Computed values

Task: estimate the HSE06 on r2SCAN geometries result for an O atom (bonded to 1 In, 1 Ga and 1 Zn; 2.88 Å from the defect) at interstitial H (charge +1; as a hydroxyl; nearest metals Zn at 2.7 Å, Zn at 2.7 Å, Zn at 2.7 Å, Zn at 3.5 Å and In at 3.8 Å) in amorphous InGaZnO4 of low density (5.24 g/cm³) (remark: such values missed their lab check; a learned potential made the glass).
Answer: nuclear quadrupole coupling constant C_Q of ¹⁷O 2.67 MHz